DFT results

formula	case	functional	remark	result
non-crystalline In-Ga oxide of metal composition In:Ga = 1:2	In atom (neighbours O at 2.09, 2.10, 2.13, 2.30 and 2.38 Å; H at 1.81 Å; nearest metal Ga at 3.00 Å; 1.81 Å from the defect) at interstitial H (charge -1; as H on metal; nearest metals In at 1.8 Å, Ga at 1.9 Å, Ga at 2.6 Å, In at 2.7 Å and Ga at 3.2 Å)	r²SCAN ΔSCF	not checked against measurements; a learned potential made the glass; usually not the lowest form at this charge; without the cell's charged background, about 0.2 eV higher per unit of positive charge	indium 3d core-level binding energy minus its mean value in the film without defects -0.21 eV
non-crystalline In-Zn oxide of metal composition In:Zn = 5:1	metal atom (of those within 4 Å) whose 1s level changes most at an O vacancy (charge +2)	r²SCAN ΔSCF	not checked against measurements; a learned potential made the glass; without the cell's charged background, about 0.2 eV higher per unit of positive charge; some sites aren't minima in HSE06; some sites include a lasting rearrangement of the glass	In 3d core-level shift (CLS) averaged over 28 In sites and referenced to the mean In binding energy in the defect-free film 0.31 eV; minimum In 3d core-level binding-energy shift over 28 In sites (relative to the In mean in the defect-free film) -0.13 eV; highest In 3d core-level shift among 28 In sites, relative to the mean In 3d binding energy of the defect-free film 0.75 eV; site-averaged In 3d CLS in 4-fold oxygen coordination (6 sites, site BE minus mean In BE in the defect-free film) 0.57 eV; site-averaged In 3d CLS in 5-fold oxygen coordination (18 sites, site BE minus mean In BE in the defect-free film) 0.27 eV; site-averaged In 3d CLS in 6-fold oxygen coordination (4 sites, site BE minus mean In BE in the defect-free film) 0.11 eV
non-crystalline In-Zn oxide of metal composition In:Zn = 2:1	In atom (neighbours O at 2.14, 2.14, 2.15, 2.20, 2.29 and 2.31 Å; nearest metal Zn at 2.98 Å; 2.65 Å from the defect) at interstitial H (charge +1; as a hydroxyl; nearest metals Zn at 2.4 Å, In at 2.5 Å, In at 2.6 Å, In at 2.7 Å and Zn at 2.8 Å)	HSE06 ΔSCF on r²SCAN geometries	not checked against measurements; a learned potential made the glass; without the cell's charged background, about 0.2 eV higher per unit of positive charge	indium 3d core-level binding energy minus its mean value in the film without defects 0.11 eV
amorphous In-Ga oxide (In:Ga = 3:1)	In atom (with a share of the trapped electrons; neighbours O at 2.08, 2.11, 2.13 and 2.28 Å; nearest metal In at 2.94 Å; 1.83 Å from the defect) at an O vacancy (charge 0; the missing O was bonded to 3 In; nearest metals In at 1.6 Å, In at 1.8 Å, In at 2.3 Å, Ga at 3.6 Å and In at 3.8 Å)	r²SCAN ΔSCF	not checked against measurements; a learned potential made the glass	indium 3d core-level binding energy minus its mean value in the film without defects -0.38 eV
amorphous mixed oxide of indium, gallium and zinc in the atomic proportions 5:1:3	In atom (with a share of the trapped electrons; neighbours O at 2.12, 2.14 and 2.16 Å; nearest metal Zn at 2.54 Å; 2.86 Å from the defect) at interstitial H (charge -1; as a hydroxyl; nearest metals Zn at 2.3 Å, In at 2.6 Å, Ga at 2.8 Å, In at 2.9 Å and Zn at 3.0 Å)	LAK ΔSCF on r²SCAN geometries	not checked against measurements; a learned potential made the glass; it may ionize in a larger cell; metals trap two of the electrons, and in HSE06 such forms are almost never as stable as charge +1; without the cell's charged background, about 0.2 eV higher per unit of positive charge	indium 3d core-level binding energy minus its mean value in the film without defects -0.53 eV
amorphous mixed oxide of indium, gallium and zinc in the atomic proportions 3:2:1	In atom (neighbours O at 2.08, 2.11, 2.13 and 2.18 Å; H at 1.84 Å; nearest metal Zn at 3.27 Å; 1.84 Å from the defect) at an O vacancy holding one H (charge -1; as H on metal; the missing O was bonded to 4 In; nearest metals In at 1.9 Å, In at 2.1 Å, In at 2.4 Å, In at 2.9 Å and Ga at 3.5 Å)	r²SCAN ΔSCF	not checked against measurements; a learned potential made the glass; it may ionize in a larger cell; metals trap two of the electrons, and in HSE06 such forms are almost never as stable as charge +1; without the cell's charged background, about 0.2 eV higher per unit of positive charge	indium 3d core-level binding energy minus its mean value in the film without defects -0.11 eV